Within rev-vdW-DF2, graphite (carbon) in P6_3/mmc (shear strain of +3% between the [1-100] and [11-20] directions) is found to have an average nearest-neighbor distance of 1.410 Å, a d_min(C–first shell) of 1.410 Å and a distance from C to its farthest first-shell neighbor of 1.438 Å.
TiNbC2 in R-3m (fixed TiCrC2 cell) was studied in r2SCAN, where its average nearest-neighbor distance equals 2.080 Å and its average of the 6 shortest interatomic distances from the Nb site equals 2.120 Å.
ZnTe (zinc telluride) (+3% (001) biaxial strain, out-of-plane dimension fixed) was studied in PBEsol, where its average nearest-neighbor distance equals 2.679 Å, its d_min(Te–first shell) equals 2.679 Å and its distance from Te to its farthest first-shell neighbor equals 2.679 Å.
Within PBEsol, ordered Ga0.5Al0.5P in R3m (fixed InAlP2 cell) is found to have an average nearest-neighbor distance of 2.455 Å and an average of the 4 shortest interatomic distances from the Ga site of 2.457 Å.